First-principles data

Q: What does r2SCAN+rVV10 give for In2 Se1 Te1 (space group P$\bar{6}$m2)?
A: The % change in a per 1% change in cell volume is 0.19 and the percent change in lattice parameter c per 1% change in volume is 0.62.